tetragonal CrPd4(110) in I4/m, 8.6 Å thick film by r2SCAN (remark: not the ground state) => specific surface energy 1.83 J m-2
cubic YIn3N4 in Pm-3m, neutral Vac(Y), 32-site supercell, all Δμ = 0 relative to the elemental phases by PBEsol => formation energy E_f 9.59 eV
tetragonal MgMnCr4Se8 in I-4m2, Co(Cr), 1 of 8 replaced by r²SCAN+rVV10 => theoretical HOMO-LUMO gap 0.000 eV
orthorhombic Sc2HfO5 in Cmcm by r2SCAN => directionally averaged hole effective mass (harmonic mean) 1.583 m_0